r2SCAN+rVV10 gives HfI4 adsorbed on a full inhibitor layer of aniline (bound by aniline + OH* → C6H6N* + H2O; 4.2 per nm²) on OH-terminated amorphous HfO₂ (6.7 OH nm⁻²) (cell footprint 1.19 nm²) (remark: one patch of a glass that a learned potential made) a d(I_mol···H_inh), shortest of 3.11 Å, an elevation of the precursor's Hf above the highest non-hydrogen atom of the undisturbed layer of 1.4 Å and a Q_Bader(adsorbate) of 0.03 e.